DFT results

Formula & Symmetry & Functional & Remark & Result \\
\hline
MgZnSe₂ & Pmn2₁ & DFT-r2SCAN & - & hole mass (harmonic mean over directions) 0.526 m_e \\
Cs3Br2I & P-3m1 & TASK & doubtful & hole mass (harmonic mean over directions) 4.025 m_e \\
CdZn₄O₅ & I-4m2 & mTASK & - & hole mass (harmonic mean over directions) 0.611 m_e \\
K5LiO2Po & P4/mmm & r²SCAN+D3(BJ)-ATM & - & hole mass (harmonic mean over directions) 2.202 m_e \\
CsO4Br & F-43m & r²SCAN-L & doubtful & hole mass (harmonic mean over directions) 2.959 m_e \\
Sr₂AlBiO₆ & I4/m & DFT-PBEsol & doubtful & hole mass (harmonic mean over directions) 1.652 m_e \\
HgAlTeI & P3m1 & DFT-r2SCAN & - & hole mass (harmonic mean over directions) 0.870 m_e \\
Sn₄GeSi₃ & Cm & SG4 & doubtful: the gap is so narrow that the bands may be inverted & hole mass (harmonic mean over directions) 0.055 m_e \\
Nb₃VO₁₀ & Pm & r²SCAN+D3(BJ) & doubtful & hole mass (harmonic mean over directions) 3.564 m_e \\
Hf₄ZrS₆Se₄ & P3m1 & BEEF-vdW & - & hole mass (harmonic mean over directions) 0.333 m_e \\
strontium scandate (SrSc₂O₄) & P2₁/m & DFT-r2SCAN & doubtful & hole mass (harmonic mean over directions) 1.103 m_e \\
LaAlB₂O₆ & R-3 & AM05 & - & hole mass (harmonic mean over directions) 2.534 m_e \\
Al₄HfTiO₁₀ & Amm2 & DFT-HSE06 & - & hole mass (harmonic mean over directions) 0.991 m_e; shear modulus (Hill average) 92.02 GPa; Young's modulus (Hill average) 237.7 GPa; highest zone-centre vibration of the computed cell 884.8 cm⁻¹; Poisson's ratio (Hill average) 0.292; longitudinal speed of sound in a polycrystal 8.029 km/s \\
SrAl₂Te₄ & Cccm & DFT-PBEsol & - & hole mass (harmonic mean over directions) 0.304 m_e; shear modulus (Hill average) 16.89 GPa; Young's modulus (Hill average) 41.92 GPa; Poisson's ratio (Hill average) 0.241; longitudinal speed of sound in a polycrystal 3.206 km/s \\
TlRbSe & F-43m & BEEF-vdW & - & hole mass (harmonic mean over directions) 1.107 m_e; elastic constant C11 26.55 GPa; elastic constant C12 10.59 GPa; elastic constant C44 -3.03 GPa \\
Cs₂InScS₄ & P-3m1 & DFT-r2SCAN & doubtful & hole mass (harmonic mean over directions) 0.724 m_e \\